Computed values

r2SCAN run on Zr-Ag-Au compound ZrAg₂Au [No. 119] finished: nearest neighbours (Ag–Ag) = 2.90 Å, nearest neighbours (Zr–Ag) = 2.90 Å, nearest neighbours (Zr–Au) = 2.90 Å
r2SCAN run on Rh5Pt12Ag [C2/m] finished: states at the Fermi level = 1.20 per eV per atom
r2SCAN+rVV10 shifted to the HSE06 gap run on copper aluminum chloride (CuAlCl₅) [No. 15] finished: refractive index at long wavelengths = 1.91, electronic permittivity = 3.66, refractive index at 589 nm = 2.12, birefringence at long wavelengths = 0.312, birefringence at 589 nm = 0.572, onset of direct absorption at 1 per μm = 2.53 eV
r2SCAN+rVV10 run on H₂SO₄ [No. 14] finished: nearest neighbours (H–O) = 0.99 Å, nearest neighbours (S–O) = 1.43 Å
r2SCAN run on neodymium magnesium ruthenium oxide (Nd₂MgRuO₆) [No. 14] finished: elastic constant (C44) = 89.8 GPa, elastic constant (C55) = 70.0 GPa, elastic constant (C66) = 73.2 GPa, elastic constant (C15) = 12.0 GPa, elastic constant (C25) = -10.6 GPa, elastic constant (C35) = -3.3 GPa
r2SCAN+U shifted to the HSE06 gap run on AgNi₂AsO₆ [No. 146] finished: refractive index at long wavelengths = 3.45, electronic permittivity = 11.9, refractive index at 589 nm = 2.40, birefringence at long wavelengths = 0.322, birefringence at 589 nm = 0.454, onset of direct absorption at 1 per μm = 1.23 eV
r2SCAN run on Gd-Ni-Hg compound Gd₃Ni₂Hg₂ [No. 65] finished: formation energy = -0.46 eV per atom
r2SCAN+rVV10 run on Tb7FeI12 [R-3] (remark: 4f levels left out; 4f moments left out) finished: gap slope with pressure = -107 meV/GPa, theoretical gap slope with log volume = 2.33 eV, log moment slope with log volume = 0.70, hydrostatic bulk modulus = 21.8 GPa